Calculated properties

1. rhombohedral ordered Cd0.5Hg0.5S0.5Se0.5 (space group R3m), (11-20) face, thickness t = 4.2 Å: DFT-LDA electron affinity 4.11 eV
2. tetragonal In2GaP3 (space group I-4m2), (100) face, thickness t = 10.1 Å: PBE+D3(BJ) electron affinity 4.19 eV
3. 2H-SnS2 (space group P-3m1), sheet, 5 layers: PBE+D3(BJ) electron affinity 5.24 eV [experiment: SnS2 (P-3m1): electron affinity 4.2 eV]
4. La2ScInO6 (space group P21/c), (010) surface, 11.7 Å film: r2SCAN+rVV10 electron affinity 2.62 eV
5. orthorhombic ordered In0.5Ga0.5N (space group Pmn2_1), (100) face, thickness t = 10.2 Å: HSE06@PBE electron affinity 4.55 eV
6. wurtzite SnC (space group P63mc), (10-10) surface, 9.2 Å film, hydrogen-capped: DFT (PBEsol) electron affinity 2.61 eV
7. 1T-SnSSe, two-dimensional structure, 1 monolayer: HSE06@PBE (remark: doubtful) electron affinity 5.16 eV
8. cubic Ba2Si (space group Fm-3m), (111) face, thickness t = 13.9 Å: DFT (PBEsol) electron affinity 1.82 eV
9. AgInCl4 (space group C2/m), sheet, 1 layer: PBE+D3(BJ) electron affinity 4.52 eV
10. trigonal CaH2O2 (space group P-3m1), two-dimensional structure, 3-layer stack: PBE+D3(BJ) electron affinity 1.14 eV
11. MnP2SnS6, two-dimensional structure: DFT (PBE) electron affinity 4.29 eV
12. rhombohedral CaZnO2 (space group R-3m), (11-20) face, thickness t = 4.8 Å: BLYP+D3 electron affinity 2.16 eV
13. CsKSnCl6 (space group F-43m), (110) surface, 11.2 Å film: DFT (PBE) electron affinity 4.67 eV
14. orthorhombic ordered W0.5Mo0.5S2 (space group Pmma), two-dimensional structure, 3-layer stack: PBE+D3(BJ) electron affinity 4.26 eV
15. GeCrTe3, two-dimensional structure: HSE06 hybrid DFT (remark: doubtful: the step to a band edge, which was taken from another method's bands, may not hold here) electron affinity 4.36 eV
16. orthorhombic BiSbSe3 (space group Pnma), (100) face, thickness t = 11.6 Å: r2SCAN meta-GGA electron affinity 4.33 eV